When the entrance-channel complex of the gas-phase Nb(NH₂)F₄ + NH₃ → Nb(NH₂)₂F₃ + HF protolysis (singlet state) is calculated with ωB97X-D3(BJ), the scissile Nb–F bond distance is 1.89 Å, the Nb–F Mayer BO (bond cleaved in the reaction) is 0.88, the scissile H–N bond distance is 1.02 Å, the H–N Mayer BO (bond cleaved in the reaction) is 0.97, the niobium–nitrogen distance for the bond that the reaction forms is 2.38 Å and the Nb-N Mayer bond order (bond formed by the reaction) is 0.37.